tetragonal Sr$_3$Cr$_2$O$_7$ in I4/mmm; an independent-particle absorption spectrum (r2SCAN+U); photovoltaic efficiency limit for an absorber thickness of 100 nm: 11.0 %
rhombohedral Sc$_2$BiSe in R-3m; vdW-DF-cx; magnetic moment per atom: 0.00 μ_B/atom
hexagonal RbTe in P6$_3$/mmc; r2SCAN+rVV10; calculated E$_{gap}$: 0.00 eV
orthorhombic Sc$_2$SbS in Pnma; the Boltzmann equation for a metal (r2SCAN, scaled by Ziman's formula, with PBEsol's spin-orbit correction); electrical resistivity due to phonon scattering at 77 K in the Ziman approximation, using r2SCAN with any correction for spin-orbit interaction: 5.11 uOhm cm
tetragonal BaSrTi$_2$O$_6$(110) slab in P4mm; r²SCAN; E$_{vac}$ − E$_{VBM}$: 6.32 eV
tetragonal CePt$_2$B$_2$C in I4/mmm; r2SCAN+rVV10; theoretical density: 11.91 g cm⁻³; energy relative to competing phases: 3 meV atom⁻¹; cohesive energy E$_c$: 6.86 eV atom⁻¹; Fermi-level density of states: 0.47 per eV per atom
PtGeS in Pca21, (010) surface; r²SCAN; E$_{vac}$ − E$_{VBM}$: 5.85 eV
tetragonal Sc$_4$TiN$_5$ in I4/mmm; r²SCAN; theoretical density: 4.52 g cm⁻³; energy relative to competing phases: 15 meV atom⁻¹; cohesive energy E$_c$: 6.60 eV atom⁻¹; Fermi-level density of states: 0.15 per eV per atom